First-principles data

BaNiP2V (space group I-4m2) (+1.6% biaxial strain in the (110) plane, other dimensions held) was studied in mTASK, where its average DOS within approximately ±0.2 eV of the Fermi level equals 0.316 states/eV per atom, its spin polarisation of the electronic states near the Fermi level equals 31.32 % and its largest atomic spin magnetic moment equals 1.834 μB.
Within r2SCAN+SOC, Hf2Rh3Ti (space group P4/mmm) is found to have an average DOS within approximately ±0.2 eV of the Fermi level of 0.913 states/eV per atom.
MoRe2S5Te (space group P3m1) was studied in r2SCAN+D3(BJ), where its average DOS within approximately ±0.2 eV of the Fermi level equals 0.417 states/eV per atom, its spin polarisation of the electronic states near the Fermi level equals 20.74 % and its largest atomic spin magnetic moment equals 0.739 μB.
Cd3SnTe4 (space group R-3m) was studied in PBEsol, where its average DOS within approximately ±0.2 eV of the Fermi level equals 0.167 states/eV per atom.
Ba3GaO (space group Pm-3m) was studied in TPSS, where its average DOS within approximately ±0.2 eV of the Fermi level equals 0.976 states/eV per atom.
MoN2NbTi2 (space group Imm2) was studied in r2SCAN+D3(BJ)+SOC, where its average DOS within approximately ±0.2 eV of the Fermi level equals 0.612 states/eV per atom.
Within PBEsol+D3(BJ), Cu4P (space group I4/m) (on the lattice of Cu4As) is found to have an average DOS within approximately ±0.2 eV of the Fermi level of 0.318 states/eV per atom.
Within HSE06, Ca3Zn (space group Pm-3m) is found to have an average DOS within approximately ±0.2 eV of the Fermi level of 0.825 states/eV per atom.
NbSiTi (space group Fmmm) was studied in r2SCAN, where its average DOS within approximately ±0.2 eV of the Fermi level equals 0.655 states/eV per atom, its direction-averaged Drude plasma frequency equals 3.681 eV and its ρ0λ averaged over transport directions equals 13.79 10⁻¹⁶ Ω m².
Within HSEsol, N5Nb4 (space group I4/m) (-0.75% uniaxial strain along [100]) is found to have an average DOS within approximately ±0.2 eV of the Fermi level of 0.146 states/eV per atom, an energy difference ΔE with respect to the unstrained lattice of 1.057 meV atom⁻¹ and a longitudinal stress in uniaxial tension (+) or compression (−) of -4.192 GPa.
F6PdRu (space group R-3) (+0.5% biaxial strain in the (0001) plane) was studied in PBEsol (remark: doubtful: two programs disagree under PBEsol), where its average DOS within approximately ±0.2 eV of the Fermi level equals 0.767 states/eV per atom.
AlB2-type HfB2 (space group P6/mmm) (-3% uniaxial strain along [11-20]) was studied in WC, where its average DOS within approximately ±0.2 eV of the Fermi level equals 0.092 states/eV per atom.
SrPdCu2 (space group R-3m) (on the lattice of SrAgCu2) was studied in LDA+SOC (remark: doubtful), where its average DOS within approximately ±0.2 eV of the Fermi level equals 0.391 states/eV per atom.
Ti3In (space group I4/mmm) (+1% uniaxial strain along [001]) was studied in LDA (VWN), where its average DOS within approximately ±0.2 eV of the Fermi level equals 1.013 states/eV per atom and its ⟨vF⟩ equals 2.343 10⁵ m/s.
A15 triniobium germanide (+1.5% uniaxial strain along [110], other dimensions held) was studied in HSE06, where its average DOS within approximately ±0.2 eV of the Fermi level equals 0.873 states/eV per atom, its energy difference ΔE with respect to the unstrained lattice equals -1.128 meV atom⁻¹ and its longitudinal stress in uniaxial tension (+) or compression (−) equals 3.834 GPa.
Within LAK, delta-AuSn (space group P63/mmc) (+1% uniaxial strain along [11-20]) is found to have an average DOS within approximately ±0.2 eV of the Fermi level of 0.308 states/eV per atom and a ⟨vF⟩ of 11.77 10⁵ m/s.